First-principles data

## LaMnAl11 (P-1)
v2-sregTM results
density of states within about 0.4 eV of the Fermi level: 0.471 states/eV per atom

## Ba2CaFeO6 (Fm-3m)
BEEF-vdW results
remark: doubtful: it includes the strain energy of another functional's geometry
energy of formation: -2.22 eV/atom